Crystal; Space group; Case; experiment; Method; Remark; Calculated electronic band gap [eV]
hexagonal Ca3GeIn3Pd2; #189; -; -; HSE12s; -; 0.00
HfZr3Ir4Ni4; Cm; -; -; hybrid DFT (HSE06); -; 0.00
tetragonal AuHfTa; #129; (100)-oriented surface, 10.3 Å film; -; hybrid DFT (HSE06); -; 0.00
triclinic AgBr5ClKRe; #1; -; -; r2SCANh; doubtful; 2.24
orthorhombic Ga2HfTi3; #26; (010)-oriented surface, 8.3 Å film; -; r2SCAN+SOC; -; 0.00
monoclinic BiS3Sc; #11; (100)-oriented surface, 12.2 Å film; -; hybrid DFT (HSE06); -; 1.48
monoclinic AuCsSSe2; #15; (001)-oriented surface, 7.0 Å film; -; hybrid DFT (HSE06); -; 2.58
monoclinic Al3GaIn2Se6; #8; -; -; MGGAC; -; 2.39
tetragonal CoGa2; #139; (100)-oriented surface, 7.9 Å film; -; hybrid DFT (HSE06); -; 0.00
orthorhombic CaN2Ti; #59; (100)-oriented surface, 9.0 Å film; -; DFT (r2SCAN); -; 1.65
rhombohedral Ba4O12Ru2TaZr; #166; -; -; DFT (r2SCAN); -; 0.00
trigonal BrCl2Cs3; #164; -; -; HSE06@PBE; -; 5.67
TaWMo4RuIr; Pmm2; -; -; TPSS; -; 0.00
monoclinic Mo2NbSe6; #8; freestanding sheet, 2 layers; -; DFT-LDA; -; 0.00
Hf2In3Zr; -; (010)-oriented film, about 13 Å thick ({110} on the underlying tetragonal axes), with Ga for the outermost In; -; DFT (r2SCAN); -; 0.00
orthorhombic CoPTi; #62; (010)-oriented surface, 3.5 Å film; -; MS1; -; 0.00
MoP; -; (110)-oriented film, about 8 Å thick, with N for the outermost P; -; DFT (PBEsol); -; 0.00
orthorhombic Al3AsGa2P4; #44; (010)-oriented surface, 7.8 Å film; -; rSCAN; -; 1.53
PbSe; Immm; -; PbSe (phase not stated): band gap 0.26 eV (300 K, thermal band gap); vdW-DF2; -; 0.57
cubic AgCs2F6Lu; #225; (110)-oriented surface, 9.7 Å film; -; WC; -; 2.61
orthorhombic Ag2Cd6SrZn2; #38; -; -; hybrid DFT (HSE06); -; 0.00
FeNb2O6; C2/m; (010) surface, 3.7 Å film; bulk FeNb2O6 (columbite, Pbcn): band gap 2.08 eV (Fe2+ to Nb5+ charge transfer); hybrid DFT (HSE06); -; 2.50
Y3BiTe2; C2/m; (100) surface, 12.3 Å film; -; r2SCAN+SOC; -; 0.00
rhombohedral Ir3Sn2Ti2; #160; (11-20)-oriented surface, 8.8 Å film; -; DFT (PBEsol); -; 0.00